Ga2AlB2N5 (R3m) was studied in DFT-r2SCAN, where its hole mass (harmonic mean over directions) equals 0.779 m_e.